Simulation summary

Task: estimate the GGA-PBE result for Hf2O9Pb3Zr (#6).
Answer: average distance from the Hf site to its 5 nearest neighbors 2.077 Å